DFT results

C3H8S2 (P2_1/c, no. 14) by r²SCAN+rVV10 shifted to the HSE06 gap → absorption threshold for vertical transitions at α = 1 μm⁻¹ 5.28 eV, calculated optical absorption onset relative to Eg 0.10 eV, absorption threshold for vertical transitions at α = 10 μm⁻¹ 5.63 eV, coefficient of direct absorption for 589 nm light 0.00 per μm, theoretical maximum power conversion efficiency of a 0.5 μm thick solar cell from direct absorption 0.0 %